Simulation summary

Q: What does rev-vdW-DF2 give for the I_Te defect (next to 3 Sc) in Sc2Ge2Te5 [P-3m1, no. 164] (1 in 20) (remark: doubtful)?
A: The net spin moment of the cell is 0.160 μB and the largest spin moment on one atom is 0.027 μB.